HSE06 on r²SCAN geometries gives a metal with a share of the trapped electrons at an O vacancy (charge 0) in amorphous GaZnO_x (Ga/Zn = 1/5) (remark: such values missed their lab check; a learned potential made the glass) a size of the quadrupole coupling C_Q of ⁶⁷Zn (mean over 10 sites where that is Zn) of 25.6 MHz, a size of the quadrupole coupling C_Q of ⁶⁷Zn (lowest of 10 sites where that is Zn) of 11.9 MHz, a size of the quadrupole coupling C_Q of ⁶⁷Zn (highest of 10 sites where that is Zn) of 41.2 MHz, a scatter (1σ) of the size of the quadrupole coupling C_Q of ⁶⁷Zn (over 10 sites where that is Zn) of 10.8 MHz, a size of the quadrupole coupling C_Q of ⁶⁷Zn (mean over the 3 sites where it's bonded to 2 O) of 39.8 MHz and a size of the quadrupole coupling C_Q of ⁶⁷Zn (mean over the 7 sites where it's bonded to 3 O) of 19.6 MHz.
LAK on r²SCAN geometries predicts that a metal with a share of the trapped electrons at an O vacancy (charge 0) in amorphous In-Ga-Zn oxide (In:Ga:Zn = 2:1:2) (remark: such values missed their lab check; a learned potential made the glass; some sites may ionize in a larger cell) has a size of the quadrupole coupling C_Q of ⁶⁷Zn (mean over 7 sites where that is Zn) of 23.3 MHz, a size of the quadrupole coupling C_Q of ⁶⁷Zn (lowest of 7 sites where that is Zn) of 15.3 MHz, a size of the quadrupole coupling C_Q of ⁶⁷Zn (highest of 7 sites where that is Zn) of 37.7 MHz, a scatter (1σ) of the size of the quadrupole coupling C_Q of ⁶⁷Zn (over 7 sites where that is Zn) of 7.5 MHz, a size of the quadrupole coupling C_Q of ⁷¹Ga (mean over 11 sites where that is Ga) of 19.9 MHz and a size of the quadrupole coupling C_Q of ⁷¹Ga (lowest of 11 sites where that is Ga) of 11.3 MHz.
HSE06 on r²SCAN geometries gives the nearest metal to an H on metal at interstitial H (charge -1) in amorphous InZnO_x (In/Zn = 1/1) (remark: such values missed their lab check; a learned potential made the glass; some sites may ionize in a larger cell; some sites include a lasting rearrangement of the glass; most sites probably have a lower form) a size of the quadrupole coupling C_Q of ⁶⁷Zn (mean over 10 sites where that is Zn) of 19.3 MHz, a size of the quadrupole coupling C_Q of ⁶⁷Zn (lowest of 10 sites where that is Zn) of 8.8 MHz, a size of the quadrupole coupling C_Q of ⁶⁷Zn (highest of 10 sites where that is Zn) of 35.3 MHz, a scatter (1σ) of the size of the quadrupole coupling C_Q of ⁶⁷Zn (over 10 sites where that is Zn) of 7.0 MHz, a size of the quadrupole coupling C_Q of ⁶⁷Zn (mean over the 7 sites where it's bonded to 3 O and 1 H) of 19.9 MHz and a size of the quadrupole coupling C_Q of ⁶⁷Zn (mean over the 3 sites where it's bonded to 4 O and 1 H) of 17.7 MHz.
LAK on r²SCAN geometries gives the nearest metal to an H on metal at an O vacancy holding two H (charge 0) in amorphous InZnO_x (In/Zn = 1/2) (remark: such values missed their lab check; a learned potential made the glass) a size of the quadrupole coupling C_Q of ⁶⁷Zn (mean over 4 sites where that is Zn) of 19.3 MHz, a size of the quadrupole coupling C_Q of ⁶⁷Zn (lowest of 4 sites where that is Zn) of 14.5 MHz, a size of the quadrupole coupling C_Q of ⁶⁷Zn (highest of 4 sites where that is Zn) of 23.3 MHz and a scatter (1σ) of the size of the quadrupole coupling C_Q of ⁶⁷Zn (over 4 sites where that is Zn) of 4.4 MHz.